Within r²SCAN, RuTaVW (#99) (-1.5% uniaxial strain along [110]) is found to have a wavenumber of the lowest-lying optical phonon at the Brillouin zone centre (negative if imaginary) of 119.5 cm⁻¹.

Ru4NiRh3P4 (P-43m) was studied in SevenNet-0 (machine-learned potential), where its mean atomic volume equals 14.2 Å³/atom.

As3In6NP2 (#156) (+2% biaxial strain in the (0001) plane, other dimensions held) was studied in r²SCAN, where its wavenumber of the lowest-lying optical phonon at the Brillouin zone centre (negative if imaginary) equals 29.95 cm⁻¹.

Within GGA-PBEsol, HfCuNiAl (F-43m) (remark: without LO-TO splitting) is found to have a top zone-centre optical mode of 274 cm⁻¹.

TaCu5 (Cmmm) was studied in GGA-PBEsol, where its near-Fermi-level density of states (DOS, window half-width ≈ 0.2 eV) equals 0.623 states/eV per atom, its GH equals 50.41 GPa, its Young's modulus (Voigt–Reuss–Hill average) equals 138.1 GPa, its Poisson's ratio (Voigt–Reuss–Hill average) equals 0.370, its longitudinal acoustic velocity (polycrystalline average) equals 4.713 km s⁻¹ and its polycrystalline transverse sound velocity equals 2.142 km s⁻¹.

K2CdThTe4 (P2/m) was studied in r²SCAN, where its average high-frequency dielectric constant equals 6.371 and its orientationally averaged refractive index in the long-wavelength limit equals 2.524.

Within PET-MAD-S 1.6 (machine-learned potential), ClF2K (#194) is found to have a ΔEf of -1.81 eV per atom.

Within HSE, AgSn5 (Cmmm) (remark: doubtful: it relaxed to a cell whose proportions differ from the given one's by over 8%) is found to have a ΔEf of 0.17 eV per atom.